First-principles data

- TlLaP2S6 [P2_1/c, No. 14]: r2SCAN+rVV10 elastic constant (C46) -7.6 GPa
- La8CoCu2 [C2/m, No. 12]: r2SCAN meta-GGA elastic constant (C44) 20.4 GPa, elastic constant (C55) 7.2 GPa, elastic constant (C66) 21.0 GPa, elastic constant (C15) -0.8 GPa, elastic constant (C25) -0.5 GPa, elastic constant (C35) -5.8 GPa